Calculated properties

formula  case  theory  remark  nearest O neighbor distance of the Mo solute [angstrom]  nearest Rh neighbor distance of the Mo solute [angstrom]  Bader charge on the Mo solute atom [e]  magnetic moment of the Mo solute (Hirshfeld) [μ_B]  molybdenum solute atomic volume from Voronoi analysis [Å3]
Mo at the Rh(111)/α-quartz SiO$_2$(0001) coincidence interface with O-terminated SiO$_2$  most stable site, solute coverage 1 atom per 0.81 nm², 13:4 coincidence cell, 13.9° rotation, SiO$_2$ strained -1.5% and -1.5%  r2SCAN meta-GGA  an idealized interface, with no sites tried inside the SiO2  2.02  2.64  1.45  0.00  12.5